Calculated properties

Within transition-state theory on r²SCAN+rVV10, the reaction [C4H9O3P]H* + Mo(NtBu)2(NMe2)2 → [C4H9O3P]Mo(NtBu)2(NMe2)* + HNMe2 (Mo(NtBu)2(NMe2)2 = bis(tert-butylimido)bis(dimethylamido)molybdenum) at a full inhibitor layer of butylphosphonic acid (bound by BuPO3H2 + OH* → PC4H10O3* + H2O; 5.4 per nm²), less one molecule per cell, on amorphous Al2O3 with 7.2 OH per nm² (1.11 nm² cell, gas at 10 Pa) (remark: not checked against measurements; an upper limit; one patch of a glass that a learned potential made; the reference layer relaxed to a lower form; the slab has a lower form; with estimated vibrations) is found to have a log10 of the reaction probability per collision (250 °C) of 0.0.
gas-phase ligand exchange between SiHCl3 and AlH3 to form SiH2Cl2 and AlH2Cl was studied in transition-state theory with Eckart tunneling on ωB97M-V//ωB97X-D3(BJ) (remark: not checked against measurements; overstated, as the saddle lies below the reactants), where its log10 of the reaction probability per collision (100 °C, high-pressure limit) equals -5.1, its log10 of the reaction probability per collision (200 °C, high-pressure limit) equals -5.0, its log10 of the reaction probability per collision (300 °C, high-pressure limit) equals -4.8 and its log10 of the reaction probability per collision (400 °C, high-pressure limit) equals -4.7.
Within transition-state theory on rev-vdW-DF2//r²SCAN+rVV10, the reaction [C4H9S]* + Ru(EtCp)(dmpd) → dmpd* + [C4H9S]Ru(EtCp) (Ru(EtCp)(dmpd) = (2,4-dimethylpentadienyl)(ethylcyclopentadienyl)ruthenium) at a full inhibitor layer of butanethiol (bound by BuSH → C4H9S* + ½ H2; 5.6 per nm²), less one molecule per cell, on TiN(100) (clean surface) (1.78 nm² cell, gas at 10 Pa) (remark: not checked against measurements; from a constrained structure, not a true saddle; the reference layer relaxed to a lower form; with estimated vibrations) is found to have a log10 of the reaction probability per collision (250 °C) of -59.5.
The reaction MoO2Cl2 → MoOCl2* + O* at a full inhibitor layer of butylamine (bound by BuNH2 → C4H10N* + ½ H2; 5.9 per nm²), less one molecule per cell, on Mo(110) (clean surface) (1.54 nm² cell, gas at 10 Pa) was studied in transition-state theory on optB88-vdW//r²SCAN+rVV10 (remark: not checked against measurements; from a constrained structure, not a true saddle; the top may be a constrained point on the way into the layer; with estimated vibrations), where its log10 of the reaction probability per collision (400 °C) equals -0.2.